Simulation summary

TiPtAl in P6₃/mmc was studied in HSE06 hybrid DFT, where its energy of formation equals -1.03 eV per atom.
ZnCdAl2As2O2 in P21 was studied in DFT-LDA, where its energy of formation equals -1.05 eV per atom.
YLaCu in Cmcm was studied in DFT (PBEsol), where its energy of formation equals -0.04 eV per atom.
Within HSE06 hybrid DFT, Ti₄VMo₃C₄ in R3m is found to have an energy of formation of -0.48 eV per atom.
LiLuC in F4̄3m was studied in PET-OMAD-S+D3(BJ) (machine-learned potential), where its energy of formation equals -0.16 eV per atom.
Within MACE-MPA-0 (machine-learned potential), Au₂PdCuIn₂ in C2 is found to have an energy of formation of -0.19 eV per atom.
Within PET-MAD-S 1.6 (machine-learned potential), Sr₂Ag₄AlPbGe₂ in C2 is found to have an energy of formation of -0.33 eV per atom.
Within DFT (PBEsol), Mg₂AgAlS₄ in I4̄2m is found to have an energy of formation of -1.10 eV per atom.
Within SOGGA, YLaNi₄Ga₂ in P6̄m2 is found to have an energy of formation of -0.53 eV per atom.
NaCuHgSnSe₄ in I4̄ was studied in DFT-LDA (remark: doubtful: it includes the strain energy of another functional's geometry), where its energy of formation equals -0.37 eV per atom.
Within PET-OMat-S (machine-learned potential), ordered InP₀.₂₅As₀.₇₅ in Amm2 is found to have an energy of formation of -0.23 eV per atom.
Al₅Sb₃O₃ in Pmm2 was studied in DFT-LDA, where its energy of formation equals -1.22 eV per atom.
Within LAK, CsLiCdTeSe in C222₁ (remark: doubtful: the cell isn't fully relaxed) is found to have an energy of formation of -1.13 eV per atom.
Within r2SCAN+D3(BJ), Ta₂ZrSi₃C₆ in P3m1 is found to have an energy of formation of -0.08 eV per atom.
Ti2WC2Si in P-6m2 was studied in PET-MAD-S 1.6 (machine-learned potential), where its energy of formation equals -0.71 eV per atom.
La₂Cu₂Sn in Cmmm was studied in r2SCAN meta-GGA, where its energy of formation equals -0.47 eV per atom.
Within DFT (PBEsol), GaBP₂ in P3m1 is found to have an energy of formation of -0.15 eV per atom.
HfHgSe₂ in R3̄m was studied in PET-OMAD-S (machine-learned potential), where its energy of formation equals -0.92 eV per atom.
MgNi in P4/mmm was studied in DFT (PBEsol), where its energy of formation equals -0.11 eV per atom.
Within r2SCAN meta-GGA, V₄GePN₂ in P6̄m2 is found to have an energy of formation of -0.90 eV per atom.
CaTaP₂ in R3̄m was studied in MS0 (remark: doubtful: it includes the strain energy of another functional's geometry), where its energy of formation equals -0.87 eV per atom.
Within DFT (PBEsol), LaPtC2 in Amm2 is found to have an energy of formation of -0.29 eV per atom.
Ga₄AlN₂P₃ in R3m was studied in r2SCAN+SOC, where its energy of formation equals -0.38 eV per atom.
Within PET-MAD-S 1.6 (machine-learned potential), CaYLiS₃ in C2/m is found to have an energy of formation of -2.23 eV per atom.